MgCd6ZnSe8 [I-4m2], neutral Se vacancy (next to 3 Cd and 1 Mg), 32-atom cell, from the pure elements by HSE06 hybrid DFT (remark: doubtful: it includes the strain energy of another functional's geometry) → formation energy 3.2 eV
wolframite-type InNbO4, point defect Cu_In, Cu doping level: 25% by PBEsol+DMFT → highest long-lived on-site d-electron moment in the paramagnetic (PM) phase 1.664 μB, largest equal-time local magnetic moment of any d shell 1.742 μB
CaPdBi, (110) film, about 7 Å thick, with Sr for the outermost Ca by DFT (PBEsol) (remark: doubtful) → near-Fermi-level density of states (DOS, window half-width ≈ 0.2 eV) 0.706 states/eV per atom
BaGeP2 [I-42d], (110) surface, 20.3 Å film by HISS → conduction band minimum below the vacuum level 2.7 eV
Na2TiO3 [C2/c], (001) slab, 10.0-Å-thick slab by TASK → conduction band minimum below the vacuum level 0.5 eV
Y2ScGa6 [P6/mmm] by MACE-MPA-0 (machine-learned potential) (remark: without LO-TO splitting) → top zone-centre optical mode 269 1/cm
Ta5Sb4 [I4/m], (001) slab, 5.3-Å-thick slab by HSE06 hybrid DFT → electron work function 4.6 eV
Ca2MnRh3 [R-3m], neutral point defect V_Mn, cell size N_atoms = 36 by HSE06 hybrid DFT → near-Fermi-level density of states (DOS, window half-width ≈ 0.4 eV) 0.398 states/eV per atom, spin polarisation near the Fermi level 15.98 %, net μ_spin per cell 3.412 μB, maximum site-projected spin moment 4.069 μB
CaNbO3 [R3c], (11-20) slab, 8.3-Å-thick slab by r2SCAN+D3(BJ)-ATM → surface formation energy 1.5 J/m^2
LiRuF6 [P312], neutral point defect Li_i, cell size N_atoms = 24 by HSE06 hybrid DFT (remark: doubtful: the run may have ended in a false, metastable or unconverged electronic or spin state) → theoretical maximum gap around the Fermi energy 1.571 eV, maximum site-projected spin moment 2.090 μB
Ba4SrZn5 [P4/mmm] by HSE12s → near-Fermi-level density of states (DOS, window half-width ≈ 0.2 eV) 0.727 states/eV per atom
CoCu2Al4 [R-3m], neutral point defect O_i, cell size N_atoms = 28 by HSE06 hybrid DFT → net μ_spin per cell 6.518 μB, maximum site-projected spin moment 1.738 μB
CdCo3O4 [Pm-3m] by DFT (PBEsol) (remark: not the ground state) → near-Fermi-level density of states (DOS, window half-width ≈ 0.4 eV) 1.218 states/eV per atom, spin polarisation near the Fermi level -80.91 %, Hill shear modulus 18.27 GPa, Young's modulus E in the Hill approximation 53.04 GPa, highest zone-center phonon frequency of the computed cell 563.7 1/cm, maximum site-projected spin moment 2.579 μB
LaRhGe [C2/m], (110) slab, 8.2-Å-thick slab by DFT (PBEsol) → near-Fermi-level density of states (DOS, window half-width ≈ 0.2 eV) 0.884 states/eV per atom
BaN3Cl [P2_1/m], point defect P_N (3-fold site), 1/18 substitution by HSE06 hybrid DFT → unit-cell parameter a 4.630 Å, b lattice parameter 5.631 Å, unit-cell parameter c 7.959 Å, average nearest-neighbor distance at the doped site 1.574 Å, volumetric strain based on volume per atom 3.623 %
Cd4Zn3SeTe6 [R3m], P substituting for Te (site 3 of 6), 1 in 18 by HSE06 hybrid DFT (remark: doubtful: it includes the strain energy of another functional's geometry) → substitutional energy 1.8 eV